DFT results

wurtzite-kesterite Cu₂ZnSiSe₄ | r²SCAN+rVV10 | E_form -0.5 eV/atom